DFT results

At the DD-r2SCAN level, the gold-carbon pair (Au(Si)–C(i)) in Si (spin magnetic moments of 0 and 1 μB in charge states -1 and -2, respectively) (remark: the same atoms are lower as another defect; the spin is unsure; may be a broken-symmetry spin state) shows a double acceptor level (2-/-) above E_v of 1.05 eV and a double acceptor level (2-/-) below E_c of 0.10 eV.